Computed values

Within r2SCAN with HSE06 band edges, TiRh3/AlGaN2(000-1) (remark: this method failed its lab check) is found to have an n-type Schottky barrier height of 1.69 eV and a p-type Schottky barrier height of 2.50 eV.

Within r2SCAN+rVV10 with HSE06 band edges, ML PdS2 on a Ca2N electrode (remark: the sheet didn't stay whole; this method failed a lab check: a barrier's change between two contacts, against spectra) is found to have an n-type Schottky barrier height of 0.695 eV and a p-type Schottky barrier height of 1.542 eV.